Q: What does ωB97M-V/SMD//B3LYP-D4 give for the third transition state in the aqueous cleavage of the Si-Si bond of SiH(SiH3)(OH)-SiH3 (a cluster model of silicon) by F⁻ (3 further explicit waters, etchant at 1 mol/L, associative path; at this point: H transfer)?
A: The IAO partial charge of the central Si is 1.26 e and the IAO charge q(Si) of the leaving atom is -0.09 e.

Task: estimate the optB88-vdW//rev-vdW-DF2 result for Rh(CH3C(O)CHC(CH2)O)(acac)2 adsorbed on Rh(111) precovered with 15.9 Si per nm² (1.57 nm² cell, acac: acetylacetonate) (remark: the same calculation in rev-vdW-DF2 missed its lab check on clean surfaces).
Answer: formation energy taking Rh(s), CH$_{4}$(g), H$_{2}$O(g) and H$_{2}$(g) as the reference states 13.88 eV

Task: estimate the LAK on r2SCAN geometries result for an O atom (neighbours Ga at 1.84 Å (which has 3 O), Ga at 1.85 Å (4 O), Ga at 1.95 Å (4 O); 2.67 Å from the defect) at an O vacancy (charge +1; the missing O was bonded to 2 In and 1 Ga; nearest metals In at 1.6 Å, Ga at 1.9 Å, Zn at 2.5 Å, In at 2.8 Å and Ga at 3.0 Å) in amorphous InGaZnO4 of low density (4.75 g/cm³) (remark: not checked against measurements; a learned potential made the glass; this form is never the stable one in HSE06).
Answer: ¹⁷O isotropic hfcc -30.6 MHz, ¹⁷O HFC tensor principal value of least magnitude -19.9 MHz, principal ¹⁷O hyperfine coupling constant of intermediate magnitude -20.4 MHz and largest-magnitude ¹⁷O A-tensor principal component -51.4 MHz

Q: What does LAK on r2SCAN geometries give for a Zn atom (bonded to 5 O; to 4 O without the defect; 2.46 Å from the defect) at interstitial H (charge +1; as a hydroxyl; nearest metals Zn at 2.5 Å, Zn at 2.5 Å, In at 2.5 Å, Ga at 2.8 Å and Ga at 2.8 Å) in amorphous InGaZnO_x (In/Ga/Zn molar ratio 4/2/3) (remark: such values missed their lab check; a learned potential made the glass)?
A: The ⁶⁷Zn C_Q is -12.9 MHz.